MnFeZn4 in P4/mmm (-0.8% uniaxial strain along [100]) was studied in r2SCAN, where its density of states within about 0.2 eV of the Fermi energy equals 0.467 states/eV per atom, its spin polarization around the Fermi energy equals -45.11 %, its maximum local spin moment equals 3.862 μ_B, its strain energy per atom equals 0.455 meV per atom and its uniaxial stress σ (positive in tension) equals -0.851 GPa.
ZrAuIn in F-43m was studied in MACE-MPA-0 (machine-learned potential) (remark: without LO-TO splitting), where its highest-frequency Γ mode without LO–TO splitting equals 137 cm⁻¹.